DFT results

## NiAu$_4$Cu$_2$ in I4/mmm
EAM (force field) results
VRH shear modulus G: 30.50 GPa
polycrystalline Young's modulus (Hill): 84.36 GPa
elastic tensor component C$_{11}$: 173.1 GPa
elastic tensor component C$_{12}$: 101.9 GPa
elastic tensor component C$_{13}$: 114.7 GPa
elastic tensor component C$_{33}$: 115.5 GPa

## LaIrNi in P$\bar{6}$m2
PET-OMat-S (machine-learned potential) results
VRH shear modulus G: 34.97 GPa
polycrystalline Young's modulus (Hill): 94.88 GPa
elastic tensor component C$_{11}$: 205.7 GPa
elastic tensor component C$_{12}$: 123.9 GPa
elastic tensor component C$_{13}$: 62.32 GPa
elastic tensor component C$_{33}$: 134.0 GPa

## Zn$_2$InPN$_4$ in I$\bar{4}$
PET-OMAD-S (machine-learned potential) results
VRH shear modulus G: 74.20 GPa
polycrystalline Young's modulus (Hill): 194.3 GPa
elastic tensor component C$_{11}$: 230.7 GPa
elastic tensor component C$_{12}$: 126.7 GPa
elastic tensor component C$_{13}$: 142.4 GPa
elastic tensor component C$_{33}$: 245.7 GPa

## CoCuPd$_8$ in Cmmm
EAM (force field) results
VRH shear modulus G: 51.77 GPa
polycrystalline Young's modulus (Hill): 142.1 GPa
Poisson's ratio ν$_H$ in the Hill approximation: 0.372
polycrystalline longitudinal elastic wave velocity v$_l$: 4.720 km/s
polycrystalline transverse sound velocity: 2.130 km/s
Debye temperature from elastic constants: 295.5 K

## Rb$_2$PdCl$_3$Br in Amm2
PBEsol results
VRH shear modulus G: 7.26 GPa
polycrystalline Young's modulus (Hill): 18.14 GPa
largest normal-mode wavenumber at the simulation cell's Brillouin-zone center: 329.4 1/cm
Poisson's ratio ν$_H$ in the Hill approximation: 0.250
polycrystalline longitudinal elastic wave velocity v$_l$: 2.545 km/s
polycrystalline transverse sound velocity: 1.470 km/s

## ordered Mg$_{0.8}$Zn$_{0.2}$Se in R3m
PBEsol results
VRH shear modulus G: 16.57 GPa
polycrystalline Young's modulus (Hill): 44.79 GPa
elastic tensor component C$_{11}$: 77.30 GPa
elastic tensor component C$_{12}$: 38.17 GPa
elastic tensor component C$_{13}$: 33.86 GPa

## Li$_2$TlAsBr$_6$ in R$\bar{3}$
MACE-MPA-0 (machine-learned potential) results
VRH shear modulus G: 7.53 GPa
polycrystalline Young's modulus (Hill): 19.28 GPa
elastic tensor component C$_{11}$: 32.14 GPa
elastic tensor component C$_{12}$: 9.82 GPa
elastic tensor component C$_{13}$: 7.31 GPa
elastic tensor component C$_{33}$: 21.73 GPa

## ordered LaW$_2$Si$_{1.5}$Ge$_{0.5}$C in I4mm
PET-OMAD-S (machine-learned potential) results
VRH shear modulus G: 89.14 GPa
polycrystalline Young's modulus (Hill): 226.6 GPa
largest normal-mode wavenumber at the simulation cell's Brillouin-zone center: 746.0 1/cm
mixing energy relative to LaW$_2$Si$_2$C and LaW$_2$Ge$_2$C in the P4/mmm structure: -2.700 meV per atom
Poisson's ratio ν$_H$ in the Hill approximation: 0.271
polycrystalline longitudinal elastic wave velocity v$_l$: 5.283 km/s

## La$_2$IrGaSb in P4/mmm
MACE-MPA-0 (machine-learned potential) results
VRH shear modulus G: 26.54 GPa
polycrystalline Young's modulus (Hill): 70.12 GPa
elastic tensor component C$_{11}$: 104.6 GPa
elastic tensor component C$_{12}$: 44.03 GPa
elastic tensor component C$_{13}$: 29.33 GPa
elastic tensor component C$_{33}$: 183.6 GPa

## K$_2$MgZnSTe$_2$ in Cm
PET-OMat-S (machine-learned potential) results
VRH shear modulus G: 10.88 GPa
polycrystalline Young's modulus (Hill): 27.87 GPa
Poisson's ratio ν$_H$ in the Hill approximation: 0.281
polycrystalline longitudinal elastic wave velocity v$_l$: 3.246 km/s
polycrystalline transverse sound velocity: 1.791 km/s
Debye temperature from elastic constants: 187.5 K

## InGaSSe$_2$ in R3m
PET-OMat-S+D3(BJ) (machine-learned potential) results
VRH shear modulus G: 17.75 GPa
polycrystalline Young's modulus (Hill): 44.92 GPa
elastic tensor component C$_{11}$: 91.38 GPa
elastic tensor component C$_{12}$: 31.80 GPa
elastic tensor component C$_{13}$: 13.23 GPa
elastic tensor component C$_{33}$: 32.45 GPa

## NbW4 in I4/mmm
SevenNet-0 (machine-learned potential) results
VRH shear modulus G: 31.40 GPa
polycrystalline Young's modulus (Hill): 90.28 GPa
elastic tensor component C$_{11}$: 315.5 GPa
elastic tensor component C$_{12}$: 234.8 GPa
elastic tensor component C$_{13}$: 209.6 GPa
elastic tensor component C$_{33}$: 259.3 GPa

## Cu$_7$Ga in Fm$\bar{3}$m
PBEsol results
VRH shear modulus G: 61.77 GPa
polycrystalline Young's modulus (Hill): 164.2 GPa
elastic tensor component C$_{11}$: 204.0 GPa
elastic tensor component C$_{12}$: 138.5 GPa
elastic tensor component C$_{44}$: 94.28 GPa
Poisson's ratio ν$_H$ in the Hill approximation: 0.329

## ScMo5 in Cmmm
PET-MAD-S 1.6 (machine-learned potential) results
VRH shear modulus G: 91.35 GPa
polycrystalline Young's modulus (Hill): 234.2 GPa
Poisson's ratio ν$_H$ in the Hill approximation: 0.282
polycrystalline longitudinal elastic wave velocity v$_l$: 5.803 km/s
polycrystalline transverse sound velocity: 3.197 km/s
Debye temperature from elastic constants: 418.8 K

## CsRb3Ca4As2Sb2 in I4mm
SevenNet-0+D3(BJ) (machine-learned potential) results
VRH shear modulus G: 7.39 GPa
polycrystalline Young's modulus (Hill): 19.68 GPa
largest normal-mode wavenumber at the simulation cell's Brillouin-zone center: 207.5 1/cm
mixing energy relative to Cs$_2$Ca$_2$AsSb and Rb$_2$Ca$_2$AsSb in the P4mm structure: 2.476 meV per atom
Poisson's ratio ν$_H$ in the Hill approximation: 0.331
polycrystalline longitudinal elastic wave velocity v$_l$: 2.896 km/s

## ordered Al$_{0.25}$Ga$_{0.75}$O in P1
PBEsol results
VRH shear modulus G: 40.10 GPa
polycrystalline Young's modulus (Hill): 103.2 GPa
largest normal-mode wavenumber at the simulation cell's Brillouin-zone center: 704.5 1/cm
mixing energy relative to GaO and AlO in the Imm2 structure: -23.19 meV per atom
Poisson's ratio ν$_H$ in the Hill approximation: 0.286
polycrystalline longitudinal elastic wave velocity v$_l$: 5.721 km/s

## Sc4Zn3Mg in R-3m
PET-MAD-S 1.6 (machine-learned potential) results
VRH shear modulus G: 40.33 GPa
polycrystalline Young's modulus (Hill): 100.5 GPa
elastic tensor component C$_{11}$: 128.6 GPa
elastic tensor component C$_{12}$: 42.63 GPa
elastic tensor component C$_{13}$: 27.96 GPa
elastic tensor component C$_{33}$: 140.1 GPa

## Ti$_4$NiAg in Cmmm
SevenNet-0 (machine-learned potential) results
VRH shear modulus G: 15.35 GPa
polycrystalline Young's modulus (Hill): 44.21 GPa
Poisson's ratio ν$_H$ in the Hill approximation: 0.440
polycrystalline longitudinal elastic wave velocity v$_l$: 4.832 km/s
polycrystalline transverse sound velocity: 1.584 km/s
Debye temperature from elastic constants: 212.2 K

## Ti$_2$Ir in I4/mcm
PET-MAD-S 1.6 (machine-learned potential) results
remark: doubtful: the cell is unstable against strain in DFT
VRH shear modulus G: 24.86 GPa
polycrystalline Young's modulus (Hill): 70.54 GPa
elastic tensor component C$_{11}$: 174.9 GPa
elastic tensor component C$_{12}$: 165.4 GPa
elastic tensor component C$_{13}$: 78.31 GPa
elastic tensor component C$_{33}$: 307.3 GPa

## MgZn$_2$Se$_3$ in P6$_3$mc
PET-MAD-S 1.6 (machine-learned potential) results
VRH shear modulus G: 23.70 GPa
polycrystalline Young's modulus (Hill): 62.20 GPa
elastic tensor component C$_{11}$: 89.17 GPa
elastic tensor component C$_{12}$: 40.46 GPa
elastic tensor component C$_{13}$: 33.12 GPa
elastic tensor component C$_{33}$: 105.5 GPa

## La$_2$NSeF in C2/m
PET-MAD-S 1.6 (machine-learned potential) results
VRH shear modulus G: 28.55 GPa
polycrystalline Young's modulus (Hill): 74.29 GPa
Poisson's ratio ν$_H$ in the Hill approximation: 0.301
polycrystalline longitudinal elastic wave velocity v$_l$: 4.145 km/s
polycrystalline transverse sound velocity: 2.212 km/s
Debye temperature from elastic constants: 261.8 K

## Ta$_5$Au in C2/m
PET-OMat-S (machine-learned potential) results
VRH shear modulus G: 64.85 GPa
polycrystalline Young's modulus (Hill): 175.1 GPa
Poisson's ratio ν$_H$ in the Hill approximation: 0.350
polycrystalline longitudinal elastic wave velocity v$_l$: 4.090 km/s
polycrystalline transverse sound velocity: 1.963 km/s
Debye temperature from elastic constants: 250.2 K

## Fe$_2$Pd$_3$Zn in P4/mmm
SevenNet-l3i5 (machine-learned potential) results
VRH shear modulus G: 54.90 GPa
polycrystalline Young's modulus (Hill): 153.0 GPa
elastic tensor component C$_{11}$: 316.8 GPa
elastic tensor component C$_{12}$: 175.0 GPa
elastic tensor component C$_{13}$: 213.3 GPa
elastic tensor component C$_{33}$: 335.3 GPa

## TiVC in I41md
SevenNet-l3i5 (machine-learned potential) results
remark: doubtful: it relaxed to a cell whose proportions differ from the given one's by over 8%
VRH shear modulus G: 64.94 GPa
polycrystalline Young's modulus (Hill): 174.0 GPa
elastic tensor component C$_{11}$: 277.4 GPa
elastic tensor component C$_{12}$: 115.0 GPa
elastic tensor component C$_{13}$: 154.0 GPa
elastic tensor component C$_{33}$: 228.7 GPa